{"formula": "ordered NbAs0.5P0.5", "sg": "C2, No. 5", "case": "silicon incorporated on the phosphorus sublattice (Si_P) (site 2 of 2), 1 in 9", "xc": "DFT-PBEsol", "computed E_gap (HOMO-LUMO) [eV]": 0.000}
{"formula": "ordered IrAl0.5Ga0.5O4", "sg": "Imm2, No. 44", "xc": "BLYP", "density of states N(E) averaged over approximately E_F ± 0.4 eV [states/eV per atom]": 0.350}
{"formula": "Ba2TiSnO6", "sg": "P4/mmm, No. 123", "xc": "WC", "computed energy band gap [eV]": 2.51}
{"formula": "MgNiIn", "sg": "Pnma, No. 62", "case": "(100)-oriented surface, 8.5 Å film", "xc": "hybrid DFT (HSE06)", "WF [eV]": 4.09}
{"formula": "UNi2In", "sg": "Fm-3m, No. 225", "case": "(110)-oriented surface, 4.5 Å film", "xc": "DFT-PBEsol", "surface energy per unit area [J m-2]": 1.48}
{"formula": "ordered Hf0.6Zr0.4S0.4Se1.6", "sg": "Cm, No. 8", "case": "2D sheet, 1 layer", "xc": "rVV10", "computed lowest direct band-gap energy E_dir [eV]": 0.665}
{"formula": "AgBS2", "sg": "C2/c, No. 15", "case": "(001)-oriented surface, 4.6 Å film", "xc": "HSEsol", "computed energy band gap [eV]": 3.30}
{"formula": "La5Rh2Ge", "sg": "Fmmm", "case": "Sn substituting for Ge, 1 in 4", "xc": "DFT (r2SCAN)", "substitution energy E_sub [eV]": -0.05}
{"formula": "CaPtSiGe2", "sg": "I4mm, No. 107", "case": "lanthanum incorporated on the calcium sublattice (La_Ca), 20% La", "xc": "hybrid DFT (HSE06)", "density of states N(E) averaged over approximately E_F ± 0.4 eV [states/eV per atom]": 0.262}
{"formula": "Zr4GeC2S", "sg": "P-6m2, No. 187", "case": "(11-20)-oriented surface, 6.7 Å film", "xc": "r2SCAN+D3(BJ)", "density of states N(E) averaged over approximately E_F ± 0.2 eV [states/eV per atom]": 0.560}
{"formula": "WPO5", "sg": "C2/c, No. 15", "case": "antimony incorporated on the phosphorus sublattice (Sb_P), 1 in 4", "xc": "DFT-PBEsol", "density of states N(E) averaged over approximately E_F ± 0.4 eV [states/eV per atom]": 0.326}
{"formula": "Fe5GaP", "sg": "P4/mmm", "case": "Mn substituting for Fe (12-fold site), 1 in 20", "xc": "PBEsol+DMFT", "maximum long-time d-shell magnetic moment in the paramagnetic phase [Bohr magnetons]": 2.955, "largest instantaneous d-electron local moment [Bohr magnetons]": 3.249}
{"formula": "RuCu3Al6", "sg": "P3m1, No. 156", "case": "indium incorporated on the aluminum sublattice (In_Al) (site 1 of 6), 1 in 18", "xc": "DFT-PBEsol", "substitution energy E_sub [eV]": 0.63}
{"formula": "natisite-type Na2TiGeO5", "case": "neutral missing oxygen atom (v_O) (1-fold site), 36-atom cell, from the pure elements", "xc": "DFT (r2SCAN)", "formation energy E_f [eV]": 6.15}
{"formula": "La5Si3O", "sg": "P63/mcm", "case": "B substituting for O, 1 in 4", "xc": "DFT (r2SCAN)", "density of states N(E) averaged over approximately E_F ± 0.4 eV [states/eV per atom]": 0.564}
{"formula": "KSbO3-type KBiO3", "case": "neutral missing oxygen atom (v_O) (2-fold site), 60-atom cell", "xc": "HISS", "remark": "doubtful: the k-mesh, or the interpolation on it, may be too coarse", "computed largest spacing between adjacent energy levels near the Fermi level [eV]": 1.916, "measured": "undoped KBiO3 (phase not stated): band gap 2.04 eV"}
{"formula": "K2TiWN4", "sg": "I-4, No. 82", "case": "neutral titanium-on-tungsten antisite (Ti_W), 40-atom cell, from the pure elements", "xc": "PET-OMat-S (machine-learned potential)", "formation energy E_f [eV]": 1.34}
{"formula": "PdBi2MnO6", "sg": "R3", "case": "Fe substituting for Mn, 1 in 4", "xc": "MS-B86bl", "remark": "not the ground state; doubtful: the moment doesn't fit the electron count, so bands are partly filled on this k-mesh", "computed E_gap (HOMO-LUMO) [eV]": 0.000}
{"formula": "ordered K2.5Rb0.5AuBr2", "sg": "C2, No. 5", "xc": "DFT (r2SCAN)", "volume per atom [Å3/atom]": 37.4}
{"formula": "Pt3Cu2", "sg": "P4/m, No. 83", "case": "neutral missing copper atom (v_Cu), 30-atom cell", "xc": "DFT-PBEsol", "density of states N(E) averaged over approximately E_F ± 0.4 eV [states/eV per atom]": 0.972}
{"formula": "SrPdIn2Ga2", "sg": "Cmc2_1, No. 36", "xc": "SOGGA11", "density of states N(E) averaged over approximately E_F ± 0.4 eV [states/eV per atom]": 0.429, "enthalpy of mixing ΔH_mix from the Cmcm end members SrPdIn4 and SrPdGa4 [meV per atom]": 29.55}
{"formula": "BaZn3Ga", "sg": "I4mm, No. 107", "case": "neutral native zinc interstitial (Zn_i), 25-atom cell", "xc": "HSE12s", "density of states N(E) averaged over approximately E_F ± 0.4 eV [states/eV per atom]": 0.369}
{"formula": "Fe5Sn", "sg": "C2/m, No. 12", "case": "(100)-oriented surface, 14.3 Å film", "xc": "HSE12s", "remark": "doubtful: it includes the strain energy of another functional's geometry", "surface energy per unit area [J m-2]": 1.55}
{"formula": "face-centered cubic Rh", "case": "substitutional magnesium (Mg_Rh), 1 in 27", "xc": "DFT (r2SCAN)", "substitution energy E_sub [eV]": -0.70}
{"formula": "InAlS2", "sg": "I4/mcm", "xc": "DFT (LDA)", "density of states N(E) averaged over approximately E_F ± 0.2 eV [states/eV per atom]": 0.054}
{"formula": "vacancy-ordered double perovskite Rb2PtCl6", "sg": "Fm-3m", "xc": "evGW0@r2SCAN", "computed largest spacing between adjacent energy levels near the Fermi level [eV]": 4.825, "computed E_gap (HOMO-LUMO) [eV]": 4.825}
{"formula": "YbRh2Si2", "sg": "I4/mmm, No. 139", "case": "palladium incorporated on the rhodium sublattice (Pd_Rh), 1 in 10", "xc": "DFT (r2SCAN)", "unit-cell edge length a [angstrom]": 4.038, "⟨d_NN⟩ (dopant site, 4-fold coordination) [angstrom]": 2.434, "per-atom volume change ΔV/V_0 [%]": 0.276}
{"formula": "Mg3Si2", "sg": "P4/mbm", "case": "neutral Mg interstitial, 40-atom cell", "xc": "DFT-PBEsol", "density of states N(E) averaged over approximately E_F ± 0.4 eV [states/eV per atom]": 0.316}
{"formula": "ordered Cu2Te0.5Se2.5", "sg": "Pmmn, No. 59", "case": "phosphorus incorporated on the selenium sublattice (P_Se) (next to 4 Cu), 1 in 20", "xc": "DFT (r2SCAN)", "unit-cell edge length a [angstrom]": 7.554, "lattice parameter b [angstrom]": 8.299, "lattice parameter c [angstrom]": 6.595, "⟨d_NN⟩ (dopant site, 4-fold coordination) [angstrom]": 2.250, "per-atom volume change ΔV/V_0 [%]": -1.401}
{"formula": "ScCu4In3O8", "sg": "P2/m, No. 10", "case": "neutral missing indium atom (v_In) (site 2 of 3), 32-atom cell, from the pure elements", "xc": "hybrid DFT (HSE06)", "remark": "doubtful: it includes the strain energy of another functional's geometry", "formation energy E_f [eV]": 7.40}
{"formula": "HfGe3Si2N8", "sg": "C2/m, No. 12", "case": "carbon incorporated on the nitrogen sublattice (C_N) (next to 1 Ge, 1 Hf and 2 Si), 1 in 16", "xc": "DFT-PBEsol", "computed E_gap (HOMO-LUMO) [eV]": 0.000}
{"formula": "Ba3Sr3Ca", "sg": "P63/m", "xc": "DFT-PBEsol", "elastic stiffness coefficient c33 [GPa]": 26.19, "elastic stiffness coefficient c44 [GPa]": 6.40, "Poisson's ratio (Hill)": 0.255, "longitudinal wave velocity of the polycrystalline aggregate [km s⁻¹]": 2.445, "transverse sound velocity v_t of the polycrystalline aggregate [km s⁻¹]": 1.402, "Debye temperature (elastic) [K]": 123.6}